Computed values

According to harmonic transition-state theory on rev-vdW-DF2, the decomposition of surface-bound Mo(CH3)Cl to surface-bound Mo(CH3) and chlorine adatom on Mo(110) (remark: this method missed its lab check on barriers; an earlier saddle may be higher) has a log10(k_f/s⁻¹) at 200 °C of 8.8, a log10(k_f/s⁻¹) at 300 °C of 9.5, a log10(k_f/s⁻¹) at 400 °C of 10.0 and a log₁₀(k_−1/s⁻¹), reverse step, per site with θ = 1 for each reacting adsorbate, T = 300 °C of 11.5. At the harmonic transition-state theory on RPBE//rev-vdW-DF2 level, the decomposition of surface-bound RuOF2 to surface-bound RuOF and fluorine adatom on Ru(0001) shows a log10(k_f/s⁻¹) at 200 °C of 11.8, a log10(k_f/s⁻¹) at 300 °C of 12.0, a log10(k_f/s⁻¹) at 400 °C of 12.2, a log₁₀(k_−1/s⁻¹), reverse step, per site with θ = 1 for each reacting adsorbate, T = 300 °C of 8.9 and a common logarithm of the reaction probability per molecule striking the surface from the gas at 300 °C of 0.0.